Relaxed structures from a DFT study of these cases:
- bis(ethylcyclopentadienyl)ruthenium adsorbed on aminated monoclinic HfO2(001), with 3.8 bridging NH2 and 3.8 bridging OH per nm²
- the reaction O-H* + Ru(EtCp)2 → O-Ru(EtCp)* + EtCpH (Ru(EtCp)2 = bis(ethylcyclopentadienyl)ruthenium) on aminated monoclinic HfO2(001), with 3.8 bridging NH2 and 3.8 bridging OH per nm²
- the reaction N-H* + Ru(EtCp)2 → N-Ru(EtCp)* + EtCpH (Ru(EtCp)2 = bis(ethylcyclopentadienyl)ruthenium) on aminated monoclinic HfO2(001), with 3.8 bridging NH2 and 3.8 bridging OH per nm²
- the reaction Ru(EtCp)2 → Ru(EtCp)* + EtCp* (Ru(EtCp)2 = bis(ethylcyclopentadienyl)ruthenium) on aminated monoclinic HfO2(001), with 3.8 bridging NH2 and 3.8 bridging OH per nm²

They can include metastable forms and reference structures, such as a clean host or a free molecule. Learned potentials proposed many of the starting structures, and made any amorphous part.

A slab (C14H42Hf32N8O64Ru), relaxed in r2SCAN+rVV10 with the first 40 atoms held:
161
Lattice="10.179 0 0 0 10.3684 0 0 0 35" pbc="T T F"
H 4.284 1.05 6.001
H 9.374 1.047 6
H 4.287 6.232 6
H 9.374 6.232 6.001
H 3.098 2.048 6.49
H 8.188 2.046 6.488
H 3.101 7.232 6.486
H 8.187 7.23 6.488
N 3.767 1.36 6.815
N 8.857 1.359 6.814
N 3.769 6.544 6.813
N 8.856 6.543 6.814
O 4.429 3.962 7.258
O 9.518 3.962 7.258
O 4.428 9.146 7.258
O 9.518 9.146 7.258
H 0.518 0.019 7.366
H 5.608 0.019 7.366
H 0.519 5.203 7.366
H 5.607 5.203 7.37
O 1.145 0.739 7.639
O 6.234 0.739 7.64
O 1.146 5.924 7.638
O 6.234 5.924 7.642
Hf 2.993 4.974 8.156
Hf 8.082 4.974 8.157
Hf 2.992 10.158 8.157
Hf 8.082 10.158 8.157
Hf 5.071 2.412 8.382
Hf 10.161 2.412 8.382
Hf 5.071 7.597 8.382
Hf 10.16 7.596 8.382
O 1.775 3.385 8.637
O 6.864 3.384 8.637
O 1.775 8.568 8.637
O 6.864 8.569 8.637
O 3.574 1.24 9.471
O 8.664 1.239 9.47
O 3.574 6.424 9.47
O 8.663 6.423 9.471
O 4.038 3.898 9.774
O 9.128 3.897 9.773
O 4.038 9.082 9.775
O 9.127 9.081 9.775
O 0.783 1.689 10.328
O 5.872 1.688 10.328
O 0.782 6.874 10.327
O 5.871 6.874 10.328
Hf 2.464 2.776 10.657
Hf 7.554 2.775 10.656
Hf 2.464 7.959 10.657
Hf 7.553 7.96 10.658
Hf 4.698 0.223 11.111
Hf 9.788 0.222 11.11
Hf 4.697 5.407 11.109
Hf 9.787 5.407 11.11
O 1.32 4.3 11.368
O 6.409 4.3 11.368
O 1.319 9.481 11.371
O 6.409 9.482 11.372
O 3.127 1.332 12.048
O 8.218 1.332 12.045
O 3.127 6.517 12.046
O 8.217 6.517 12.047
O 3.624 3.839 12.329
O 8.714 3.838 12.327
O 3.625 9.023 12.334
O 8.713 9.023 12.334
O 0.34 0.868 13.015
O 5.43 0.869 13.014
O 0.339 6.053 13.016
O 5.43 6.055 13.014
Hf 2.057 4.95 13.268
Hf 7.147 4.95 13.266
Hf 2.056 10.131 13.271
Hf 7.146 10.133 13.271
Hf 4.284 2.4 13.72
Hf 9.378 2.403 13.719
Hf 4.289 7.587 13.724
Hf 9.377 7.586 13.724
O 0.896 3.463 14.029
O 5.979 3.467 14.029
O 0.891 8.652 14.038
O 5.983 8.653 14.04
O 2.706 1.276 14.614
O 7.803 1.278 14.608
O 2.71 6.462 14.611
O 7.796 6.463 14.614
O 3.189 3.939 14.897
O 8.277 3.942 14.891
O 3.187 9.123 14.907
O 8.278 9.124 14.908
O 4.957 1.816 15.752
O 10.05 1.82 15.758
O 4.965 7.001 15.757
O 10.05 7.003 15.755
Hf 1.684 2.753 15.983
Hf 6.765 2.759 15.972
Hf 1.678 7.942 15.99
Hf 6.769 7.943 15.995
Hf 3.749 0.21 16.234
Hf 8.843 0.212 16.23
Hf 3.752 5.395 16.225
Hf 8.84 5.397 16.223
O 0.529 4.459 16.671
O 5.616 4.451 16.689
O 0.524 9.635 16.696
O 5.609 9.632 16.698
H 1.153 5.174 16.971
H 6.236 5.167 16.989
H 1.143 10.353 16.998
H 6.232 10.353 16.984
O 2.312 1.223 17.145
O 7.387 1.217 17.122
O 2.315 6.405 17.136
O 7.411 6.408 17.146
N 2.99 3.819 17.548
N 8.067 3.808 17.537
N 2.977 9.003 17.566
N 8.071 9.013 17.57
H 3.665 3.127 17.854
H 8.714 3.107 17.881
H 3.642 8.311 17.892
H 8.733 8.316 17.892
H 2.486 4.104 18.381
H 7.549 4.115 18.352
H 2.45 9.302 18.379
H 7.543 9.312 18.383
H 0.342 3.556 18.819
H 0.84 6.56 19.202
H 7.402 1.605 19.271
H 8.762 5.555 19.709
C 0.496 3.495 19.886
H 9.907 7.769 19.869
H 4.691 2.61 20.041
H 1.711 1.633 20.123
H 6.598 4.256 20.1
C 0.269 6.845 20.091
C 7.595 1.594 20.336
C 9.484 5.731 20.514
C 1.224 2.481 20.581
H 4.169 4.193 20.632
H 8.798 10.087 20.588
C 0.022 4.459 20.834
C 4.805 3.333 20.853
H 0.989 7.06 20.884
C 8.331 0.586 21.033
C 6.268 3.743 21.009
Ru 9.338 2.504 21.291
C 7.154 2.57 21.288
H 8.904 6.05 21.385
H 4.43 2.861 21.764
H 6.37 4.471 21.819
C 1.205 2.811 21.971
C 0.469 4.026 22.125
C 8.347 0.928 22.42
C 7.619 2.147 22.575
H 1.668 2.244 22.764
H 0.278 4.539 23.057
H 8.823 0.366 23.209
H 7.446 2.67 23.505

A slab (C14H42Hf32N8O64Ru), relaxed in r2SCAN+rVV10 with the first 40 atoms held:
161
Lattice="10.179 0 0 0 10.3684 0 0 0 35" pbc="T T F"
H 4.284 1.05 6.001
H 9.374 1.047 6
H 4.287 6.232 6
H 9.374 6.232 6.001
H 3.098 2.048 6.49
H 8.188 2.046 6.488
H 3.101 7.232 6.486
H 8.187 7.23 6.488
N 3.767 1.36 6.815
N 8.857 1.359 6.814
N 3.769 6.544 6.813
N 8.856 6.543 6.814
O 4.429 3.962 7.258
O 9.518 3.962 7.258
O 4.428 9.146 7.258
O 9.518 9.146 7.258
H 0.518 0.019 7.366
H 5.608 0.019 7.366
H 0.519 5.203 7.366
H 5.607 5.203 7.37
O 1.145 0.739 7.639
O 6.234 0.739 7.64
O 1.146 5.924 7.638
O 6.234 5.924 7.642
Hf 2.993 4.974 8.156
Hf 8.082 4.974 8.157
Hf 2.992 10.158 8.157
Hf 8.082 10.158 8.157
Hf 5.071 2.412 8.382
Hf 10.161 2.412 8.382
Hf 5.071 7.597 8.382
Hf 10.16 7.596 8.382
O 1.775 3.385 8.637
O 6.864 3.384 8.637
O 1.775 8.568 8.637
O 6.864 8.569 8.637
O 3.574 1.24 9.471
O 8.664 1.239 9.47
O 3.574 6.424 9.47
O 8.663 6.423 9.471
O 4.039 3.897 9.774
O 9.128 3.897 9.774
O 4.038 9.082 9.775
O 9.127 9.081 9.776
O 0.782 1.69 10.328
O 5.873 1.688 10.327
O 0.781 6.875 10.328
O 5.872 6.874 10.328
Hf 2.464 2.776 10.656
Hf 7.553 2.776 10.656
Hf 2.464 7.959 10.656
Hf 7.553 7.96 10.658
Hf 4.699 0.223 11.11
Hf 9.788 0.222 11.11
Hf 4.698 5.407 11.109
Hf 9.786 5.407 11.11
O 1.32 4.302 11.366
O 6.408 4.298 11.371
O 1.32 9.483 11.368
O 6.409 9.481 11.373
O 3.129 1.332 12.045
O 8.217 1.333 12.047
O 3.128 6.517 12.046
O 8.216 6.518 12.049
O 3.624 3.839 12.329
O 8.713 3.839 12.329
O 3.625 9.024 12.332
O 8.714 9.023 12.336
O 0.338 0.865 13.014
O 5.432 0.871 13.014
O 0.337 6.051 13.017
O 5.431 6.056 13.014
Hf 2.056 4.949 13.266
Hf 7.147 4.949 13.27
Hf 2.055 10.131 13.268
Hf 7.148 10.134 13.273
Hf 4.286 2.401 13.719
Hf 9.375 2.401 13.718
Hf 4.29 7.588 13.72
Hf 9.376 7.586 13.726
O 0.898 3.457 14.022
O 5.977 3.472 14.037
O 0.897 8.643 14.031
O 5.983 8.655 14.041
O 2.709 1.275 14.607
O 7.799 1.28 14.613
O 2.712 6.462 14.609
O 7.797 6.463 14.617
O 3.186 3.939 14.897
O 8.278 3.941 14.897
O 3.188 9.122 14.903
O 8.279 9.129 14.912
O 10.049 1.819 15.749
O 4.954 1.818 15.752
O 4.965 7.001 15.753
O 10.05 7.001 15.759
Hf 1.676 2.756 15.975
Hf 6.765 2.757 15.986
Hf 1.679 7.937 15.985
Hf 6.77 7.943 15.993
Hf 3.755 0.208 16.226
Hf 8.834 0.224 16.241
Hf 3.759 5.396 16.217
Hf 8.836 5.394 16.231
O 0.533 4.457 16.658
O 5.615 4.452 16.698
O 0.525 9.633 16.674
O 5.607 9.629 16.704
H 1.158 5.177 16.945
H 6.238 5.169 16.993
H 1.151 10.356 16.951
H 6.23 10.355 16.988
O 2.308 1.218 17.125
O 7.367 1.21 17.131
O 2.32 6.4 17.137
O 7.402 6.408 17.146
N 8.072 3.806 17.547
N 2.988 3.825 17.557
N 2.968 9.006 17.562
N 8.074 9.006 17.57
H 3.656 3.144 17.902
H 8.746 3.123 17.88
H 3.631 8.318 17.9
H 8.73 8.305 17.896
H 7.557 4.106 18.367
H 2.494 4.193 18.362
H 2.442 9.328 18.367
H 7.547 9.313 18.38
H 10.057 0.279 18.832
H 1.351 2.527 18.928
H 0.084 5.556 18.924
H 3.315 1.145 19.385
C 9.847 1.152 19.437
C 0.456 2.347 19.501
H 5.045 1.457 19.651
H 8.853 5.685 19.983
C 9.945 5.694 19.96
C 4.146 1.002 20.08
H 4.335 10.297 20.158
H 0.109 6.679 20.286
C 8.779 1.279 20.376
C 10.06 3.219 20.483
H 8.006 0.549 20.563
C 0.356 4.591 20.845
H 1.449 4.621 20.78
C 8.908 2.55 21.015
H 2.299 9.419 21.171
H 3.736 2.698 21.349
Ru 0.518 1.358 21.424
C 3.828 1.611 21.44
H 8.255 2.944 21.78
H 0.104 4.787 21.891
C 1.973 10.167 21.878
C 2.584 1.079 22.084
H 4.671 1.438 22.121
H 0.203 9.191 22.846
C 0.86 10.043 22.766
C 1.833 1.739 23.111
C 0.775 0.878 23.532
H 2.043 2.726 23.499
H 0.042 1.095 24.294

A slab (C14H42Hf32N8O64Ru), relaxed in r2SCAN+rVV10 with the first 40 atoms held:
161
Lattice="10.179 0 0 0 10.3684 0 0 0 35" pbc="T T F"
H 4.284 1.05 6.001
H 9.374 1.047 6
H 4.287 6.232 6
H 9.374 6.232 6.001
H 3.098 2.048 6.49
H 8.188 2.046 6.488
H 3.101 7.232 6.486
H 8.187 7.23 6.488
N 3.767 1.36 6.815
N 8.857 1.359 6.814
N 3.769 6.544 6.813
N 8.856 6.543 6.814
O 4.429 3.962 7.258
O 9.518 3.962 7.258
O 4.428 9.146 7.258
O 9.518 9.146 7.258
H 0.518 0.019 7.366
H 5.608 0.019 7.366
H 0.519 5.203 7.366
H 5.607 5.203 7.37
O 1.145 0.739 7.639
O 6.234 0.739 7.64
O 1.146 5.924 7.638
O 6.234 5.924 7.642
Hf 2.993 4.974 8.156
Hf 8.082 4.974 8.157
Hf 2.992 10.158 8.157
Hf 8.082 10.158 8.157
Hf 5.071 2.412 8.382
Hf 10.161 2.412 8.382
Hf 5.071 7.597 8.382
Hf 10.16 7.596 8.382
O 1.775 3.385 8.637
O 6.864 3.384 8.637
O 1.775 8.568 8.637
O 6.864 8.569 8.637
O 3.574 1.24 9.471
O 8.664 1.239 9.47
O 3.574 6.424 9.47
O 8.663 6.423 9.471
O 4.039 3.898 9.773
O 9.127 3.897 9.775
O 4.038 9.082 9.775
O 9.128 9.081 9.775
O 0.783 1.688 10.326
O 5.872 1.689 10.328
O 0.783 6.872 10.326
O 5.872 6.875 10.328
Hf 2.464 2.776 10.656
Hf 7.553 2.776 10.658
Hf 2.464 7.959 10.657
Hf 7.553 7.96 10.658
Hf 4.698 0.222 11.11
Hf 9.787 0.224 11.11
Hf 4.699 5.407 11.11
Hf 9.786 5.407 11.111
O 1.318 4.298 11.369
O 6.41 4.3 11.37
O 1.318 9.481 11.371
O 6.409 9.482 11.371
O 3.128 1.333 12.044
O 8.217 1.333 12.047
O 3.128 6.517 12.046
O 8.216 6.517 12.048
O 3.624 3.839 12.327
O 8.714 3.84 12.334
O 3.623 9.023 12.333
O 8.714 9.023 12.333
O 0.341 0.872 13.013
O 5.43 0.869 13.014
O 0.34 6.057 13.013
O 5.43 6.054 13.016
Hf 2.056 4.95 13.266
Hf 7.148 4.951 13.272
Hf 2.055 10.132 13.268
Hf 7.147 10.133 13.27
Hf 4.288 2.402 13.717
Hf 9.377 2.403 13.724
Hf 4.287 7.585 13.723
Hf 9.376 7.586 13.725
O 0.89 3.471 14.036
O 5.984 3.465 14.031
O 0.888 8.655 14.041
O 5.98 8.654 14.037
O 2.712 1.277 14.605
O 7.798 1.279 14.613
O 2.705 6.463 14.612
O 7.801 6.462 14.616
O 3.189 3.941 14.892
O 8.279 3.943 14.908
O 3.184 9.121 14.903
O 8.277 9.126 14.903
O 4.959 1.818 15.753
O 10.054 1.817 15.753
O 4.958 7.005 15.754
O 10.052 6.998 15.759
Hf 1.686 2.754 15.979
Hf 6.764 2.761 15.984
Hf 1.676 7.944 15.99
Hf 6.767 7.943 15.989
Hf 3.755 0.207 16.223
Hf 8.839 0.218 16.23
Hf 3.747 5.397 16.223
Hf 8.841 5.397 16.24
O 0.522 4.437 16.705
O 5.609 4.458 16.681
O 0.52 9.633 16.699
O 5.614 9.638 16.698
H 1.141 5.147 17.019
H 6.231 5.179 16.972
H 1.141 10.351 16.995
H 6.236 10.355 16.994
O 2.317 1.216 17.127
O 7.403 1.232 17.141
O 2.317 6.411 17.142
O 7.393 6.406 17.139
N 2.998 3.807 17.539
N 8.047 3.826 17.564
N 2.979 9.009 17.567
N 8.068 9.01 17.553
H 3.7 3.123 17.801
H 8.672 3.108 17.907
H 3.641 8.318 17.9
H 8.752 8.331 17.864
H 2.499 4.027 18.399
H 7.51 4.144 18.363
H 2.456 9.323 18.378
H 7.56 9.309 18.377
H 0.318 2.896 18.861
H 0.352 7.205 18.988
H 9.891 5.589 19.29
H 2.401 5.957 19.353
H 2.552 1.582 19.534
H 8.848 7.002 19.517
C 9.866 6.627 19.636
C 0.575 2.564 19.858
C 1.777 1.88 20.223
H 8.554 4.239 20.443
C 2.434 5.687 20.4
H 4.414 4.659 20.604
H 7.875 2.639 20.653
C 9.959 2.762 21.035
C 8.584 3.356 21.088
C 3.504 5.013 21.066
C 0.137 6.71 21.093
Ru 1.689 3.809 21.255
C 1.413 5.977 21.361
H 0.259 7.765 21.372
C 1.74 1.66 21.631
H 9.534 6.313 21.746
C 0.514 2.199 22.13
H 2.504 1.174 22.219
C 3.156 4.888 22.446
C 8.126 3.731 22.492
H 7.161 4.238 22.464
C 1.867 5.481 22.626
H 8.848 4.396 22.97
H 8.018 2.847 23.123
H 0.198 2.192 23.162
H 3.755 4.422 23.215
H 1.323 5.543 23.558

A slab (C14H42Hf32N8O64Ru), relaxed in r2SCAN+rVV10 with the first 40 atoms held:
161
Lattice="10.179 0 0 0 10.3684 0 0 0 35" pbc="T T F"
H 4.284 1.05 6.001
H 9.374 1.047 6
H 4.287 6.232 6
H 9.374 6.232 6.001
H 3.098 2.048 6.49
H 8.188 2.046 6.488
H 3.101 7.232 6.486
H 8.187 7.23 6.488
N 3.767 1.36 6.815
N 8.857 1.359 6.814
N 3.769 6.544 6.813
N 8.856 6.543 6.814
O 4.429 3.962 7.258
O 9.518 3.962 7.258
O 4.428 9.146 7.258
O 9.518 9.146 7.258
H 0.518 0.019 7.366
H 5.608 0.019 7.366
H 0.519 5.203 7.366
H 5.607 5.203 7.37
O 1.145 0.739 7.639
O 6.234 0.739 7.64
O 1.146 5.924 7.638
O 6.234 5.924 7.642
Hf 2.993 4.974 8.156
Hf 8.082 4.974 8.157
Hf 2.992 10.158 8.157
Hf 8.082 10.158 8.157
Hf 5.071 2.412 8.382
Hf 10.161 2.412 8.382
Hf 5.071 7.597 8.382
Hf 10.16 7.596 8.382
O 1.775 3.385 8.637
O 6.864 3.384 8.637
O 1.775 8.568 8.637
O 6.864 8.569 8.637
O 3.574 1.24 9.471
O 8.664 1.239 9.47
O 3.574 6.424 9.47
O 8.663 6.423 9.471
O 4.039 3.898 9.774
O 9.128 3.897 9.774
O 4.038 9.082 9.774
O 9.127 9.081 9.776
O 0.781 1.691 10.328
O 5.873 1.688 10.327
O 0.781 6.875 10.328
O 5.871 6.874 10.327
Hf 2.464 2.776 10.656
Hf 7.553 2.776 10.656
Hf 2.464 7.959 10.657
Hf 7.552 7.96 10.658
Hf 4.698 0.222 11.11
Hf 9.787 0.223 11.11
Hf 4.697 5.408 11.11
Hf 9.787 5.407 11.11
O 1.321 4.303 11.365
O 6.408 4.299 11.369
O 1.32 9.483 11.367
O 6.408 9.481 11.374
O 3.129 1.332 12.044
O 8.217 1.333 12.047
O 3.127 6.517 12.048
O 8.217 6.518 12.047
O 3.625 3.839 12.329
O 8.713 3.839 12.329
O 3.625 9.022 12.332
O 8.713 9.024 12.335
O 0.339 0.866 13.012
O 5.432 0.871 13.013
O 0.337 6.051 13.017
O 5.43 6.056 13.014
Hf 7.146 4.95 13.268
Hf 2.057 4.95 13.267
Hf 2.056 10.132 13.266
Hf 7.146 10.134 13.274
Hf 4.29 2.402 13.718
Hf 9.376 2.4 13.719
Hf 4.288 7.585 13.725
Hf 9.375 7.587 13.724
O 0.9 3.456 14.018
O 5.982 3.47 14.034
O 0.893 8.648 14.031
O 5.978 8.656 14.044
O 2.713 1.276 14.604
O 7.799 1.278 14.616
O 2.707 6.461 14.615
O 7.794 6.463 14.614
O 3.19 3.943 14.899
O 8.279 3.94 14.897
O 3.185 9.122 14.9
O 8.277 9.126 14.911
O 10.055 1.815 15.746
O 4.962 1.817 15.751
O 4.957 7.003 15.762
O 10.047 7.006 15.756
Hf 1.687 2.754 15.969
Hf 6.769 2.759 15.986
Hf 1.676 7.942 15.986
Hf 6.766 7.947 15.997
Hf 3.757 0.208 16.222
Hf 8.84 0.215 16.24
Hf 3.743 5.398 16.234
Hf 8.834 5.401 16.222
O 0.523 4.449 16.655
O 5.606 4.453 16.692
O 0.527 9.633 16.682
O 5.614 9.638 16.705
H 1.146 5.167 16.946
H 6.227 5.174 16.981
H 1.145 10.345 16.992
H 6.237 10.36 16.994
O 2.326 1.224 17.126
O 7.391 1.226 17.14
O 2.3 6.405 17.143
O 7.4 6.414 17.143
N 2.98 3.811 17.553
N 8.052 3.838 17.554
N 2.978 9.007 17.562
N 8.072 9.009 17.568
H 3.658 3.115 17.844
H 8.739 3.198 17.932
H 3.639 8.313 17.891
H 8.745 8.324 17.891
H 10.126 1.798 18.207
H 7.513 4.16 18.349
H 2.432 4.035 18.378
H 2.442 9.305 18.37
H 7.567 9.325 18.387
H 0.917 5.416 19.121
C 10.129 1.573 19.263
H 2.126 1.315 19.636
H 7.966 1.623 19.821
C 1.123 1.321 20.035
H 8.563 5.357 20.049
C 8.994 1.496 20.125
C 0.61 5.135 20.117
C 9.451 5.114 20.613
Ru 0.126 3.107 20.814
H 2.557 4.71 21.137
C 1.479 4.775 21.191
C 0.727 1.08 21.388
C 9.477 1.194 21.436
H 3.503 0.48 21.453
C 9.499 4.748 21.993
H 3.198 2.106 22.063
C 3.088 1.043 22.291
H 8.868 1.06 22.318
C 0.689 4.536 22.362
C 1.623 0.689 22.521
H 8.646 4.644 22.646
H 1.534 9.975 22.679
H 3.688 0.815 23.173
H 1.264 1.157 23.442
H 2.065 3.53 23.625
C 1.213 4.209 23.726
H 9.882 2.731 24.198
H 1.612 5.125 24.179
C 0.171 3.603 24.657
H 9.56 4.321 24.887
H 0.622 3.296 25.602

A slab (C14H42Hf32N8O64Ru), relaxed in r2SCAN+rVV10 with the first 40 atoms held:
161
Lattice="10.179 0 0 0 10.3684 0 0 0 35" pbc="T T F"
H 4.284 1.05 6.001
H 9.374 1.047 6
H 4.287 6.232 6
H 9.374 6.232 6.001
H 3.098 2.048 6.49
H 8.188 2.046 6.488
H 3.101 7.232 6.486
H 8.187 7.23 6.488
N 3.767 1.36 6.815
N 8.857 1.359 6.814
N 3.769 6.544 6.813
N 8.856 6.543 6.814
O 4.429 3.962 7.258
O 9.518 3.962 7.258
O 4.428 9.146 7.258
O 9.518 9.146 7.258
H 0.518 0.019 7.366
H 5.608 0.019 7.366
H 0.519 5.203 7.366
H 5.607 5.203 7.37
O 1.145 0.739 7.639
O 6.234 0.739 7.64
O 1.146 5.924 7.638
O 6.234 5.924 7.642
Hf 2.993 4.974 8.156
Hf 8.082 4.974 8.157
Hf 2.992 10.158 8.157
Hf 8.082 10.158 8.157
Hf 5.071 2.412 8.382
Hf 10.161 2.412 8.382
Hf 5.071 7.597 8.382
Hf 10.16 7.596 8.382
O 1.775 3.385 8.637
O 6.864 3.384 8.637
O 1.775 8.568 8.637
O 6.864 8.569 8.637
O 3.574 1.24 9.471
O 8.664 1.239 9.47
O 3.574 6.424 9.47
O 8.663 6.423 9.471
O 4.038 3.898 9.775
O 9.128 3.897 9.773
O 4.038 9.082 9.775
O 9.128 9.081 9.775
O 0.783 1.689 10.327
O 5.872 1.688 10.327
O 0.783 6.873 10.327
O 5.872 6.874 10.328
Hf 2.464 2.776 10.658
Hf 7.553 2.776 10.655
Hf 2.464 7.96 10.657
Hf 7.553 7.959 10.657
Hf 4.697 0.224 11.11
Hf 9.788 0.222 11.11
Hf 4.697 5.408 11.11
Hf 9.788 5.407 11.11
O 1.32 4.299 11.371
O 6.408 4.299 11.369
O 1.319 9.481 11.371
O 6.407 9.481 11.371
O 3.127 1.333 12.048
O 8.218 1.333 12.044
O 3.127 6.517 12.048
O 8.218 6.517 12.047
O 3.625 3.84 12.334
O 8.714 3.839 12.327
O 3.624 9.023 12.333
O 8.713 9.023 12.333
O 0.341 0.87 13.013
O 5.43 0.872 13.013
O 0.341 6.055 13.015
O 5.43 6.057 13.013
Hf 2.059 4.951 13.271
Hf 7.146 4.951 13.266
Hf 2.057 10.133 13.271
Hf 7.144 10.132 13.268
Hf 4.287 2.403 13.724
Hf 9.378 2.403 13.716
Hf 4.286 7.586 13.725
Hf 9.377 7.585 13.724
O 0.895 3.466 14.032
O 5.98 3.47 14.035
O 0.89 8.655 14.039
O 5.978 8.655 14.041
O 2.708 1.279 14.613
O 7.802 1.277 14.604
O 2.711 6.463 14.616
O 7.795 6.463 14.612
O 3.19 3.943 14.907
O 8.279 3.941 14.891
O 3.188 9.125 14.905
O 8.274 9.121 14.903
O 4.964 1.816 15.753
O 10.05 1.817 15.753
O 4.963 6.999 15.759
O 10.048 7.004 15.755
Hf 1.675 2.761 15.983
Hf 6.776 2.754 15.977
Hf 1.678 7.944 15.99
Hf 6.766 7.944 15.991
Hf 3.75 0.217 16.231
Hf 8.845 0.207 16.223
Hf 3.751 5.398 16.239
Hf 8.836 5.396 16.224
O 5.611 4.437 16.704
O 0.52 4.457 16.683
O 0.525 9.638 16.7
O 5.61 9.633 16.699
H 6.23 5.145 17.021
H 1.141 5.178 16.973
H 1.146 10.355 16.996
H 6.232 10.351 16.994
O 2.315 1.232 17.142
O 7.405 1.214 17.125
O 2.305 6.408 17.139
O 7.406 6.41 17.142
N 8.087 3.803 17.537
N 2.958 3.828 17.561
N 2.979 9.011 17.557
N 8.069 9.009 17.568
H 8.79 3.12 17.798
H 3.592 3.116 17.901
H 3.658 8.329 17.872
H 8.731 8.318 17.9
H 7.585 4.017 18.397
H 2.421 4.14 18.361
H 2.468 9.312 18.379
H 7.545 9.322 18.378
H 5.411 2.831 18.839
H 5.413 7.212 19.05
H 4.754 5.597 19.322
H 7.445 5.94 19.333
H 7.632 1.511 19.534
H 3.737 7.018 19.601
H 2.536 1.877 19.747
C 4.751 6.626 19.695
C 5.663 2.512 19.841
C 6.858 1.823 20.217
H 3.416 4.156 20.384
C 7.504 5.654 20.375
H 9.493 4.635 20.513
C 2.414 2.276 20.757
H 1.415 2.713 20.828
C 4.869 2.735 21.014
C 8.592 4.974 21.003
C 3.493 3.315 21.078
C 5.226 6.666 21.145
Ru 6.783 3.766 21.23
C 6.51 5.932 21.367
H 2.465 1.439 21.457
H 5.349 7.712 21.454
C 6.814 1.617 21.628
H 4.458 6.244 21.8
C 5.593 2.174 22.116
H 3.327 3.725 22.079
H 7.571 1.127 22.222
C 8.283 4.833 22.391
C 7 5.423 22.614
H 5.262 2.179 23.145
H 8.906 4.364 23.137
H 6.483 5.477 23.561
